DFT results

| crystal | symmetry | system | functional | spatial walk-off in the optimum phase-matching direction for SHG of 1064 nm light [degrees] | Δn(1064 nm) | short-wavelength phase-matching limit of the SHG output [nm] |
|---|---|---|---|---|---|---|
| RbTaO2(OH)2 | P31m | wavelength: 1064 | crystal optics for second-harmonic generation (r²SCAN's bands, shifted to HSE06's gap) | 2.0 | 0.061 | 381 |
| Li2Tl2SiO4 | C2 | wavelength: 1064 | crystal optics for second-harmonic generation (r²SCAN's bands, shifted to HSE06's gap) | 1.8 | 0.117 | 402 |
| CaMgTi2O6 | R3 | wavelength: 1064 | crystal optics for second-harmonic generation (r²SCAN's bands, shifted to HSE06's gap) | 2.8 | 0.097 | 410 |